DFT results

We ran r2SCAN on Ir3GaAl2 in P4/mmm, no. 123 and found that its NN Ir–Al separation is 2.60 angstrom and its NN Ir–Ga separation is 2.61 angstrom.
When Ca4Al in Ibam, no. 72 is calculated with r2SCAN, the average QTAIM atomic volume of Ca is 29.9 Å3 and the average QTAIM atomic volume of Al is 62.6 Å3.
We ran r2SCAN on Ca5Pd2Sn in I4/mcm, no. 140 and found that its average QTAIM atomic volume of Ca is 16.9 Å3, its average QTAIM atomic volume of Pd is 38.6 Å3 and its average QTAIM atomic volume of Sn is 61.9 Å3.
We ran r²SCAN+U on CrTiSbO6 in P42nm, no. 102 and found that its elastic constant C11 is 286 GPa, its elastic constant C12 is 191 GPa, its elastic constant C13 is 155 GPa, its elastic constant C33 is 467 GPa, its elastic constant C44 is 120 GPa and its elastic constant C66 is 228 GPa.
We ran r2SCAN on Eu2MgVO6 in C2/m, no. 12 and found that its Eu atomic magnetic moment μ(Eu) is 6.30 Bohr magnetons and its V atomic magnetic moment μ(V) is 0.12 Bohr magnetons.
We ran r2SCAN on Nb2WCo9 in P4/mmm, no. 123 and found that its intensity reflection coefficient at 450 nm is 68 %, its intensity reflection coefficient at 550 nm is 66 %, its intensity reflection coefficient at 633 nm is 66 % and its intensity reflection coefficient at 650 nm is 66 %.
When Mg2Ru5GaP2 in P4/mbm, no. 127 is calculated with r2SCAN, the ε_2^inter(0.5 eV) is 51, the ε_2^inter(0.75 eV) is 20, the ε_2^inter(1 eV) is 19, the ε_2^inter(1.25 eV) is 17, the ε_2^inter(1.5 eV) is 14 and the ε_2^inter(2 eV) is 14.
When RhAg2Zn3 in Cmmm, no. 65 is calculated with r2SCAN, the calculated bandgap energy is 0.0 eV.
We ran HSE06 on LiBaCeO3 in Cmcm and found that its size of the largest magnetic moment inside any cerium atomic sphere is 0.93 Bohr magnetons.
When PuOs2 in P63/mmc is calculated with r2SCAN, the small-sphere absorption in water over the 400–700 nm range is 9.9 μm²/μm³ and the small-sphere absorption in water over the 700–1350 nm range is 2.8 μm²/μm³.
When V3Co3Ga2 in Pn-3m, no. 224 is calculated with r2SCAN, the free-carrier plasma frequency is 2.87 eV, the root-mean-square Fermi velocity is 2.69 ×10⁵ m/s, the ρ_0λ product is 17.6 ×10⁻¹⁶ Ω m² and the transport spin polarisation is 34 %.
When Rb2TlNpSe4 in P2/m, no. 10 is calculated with HSE06, the calculated bandgap energy is 0.0 eV.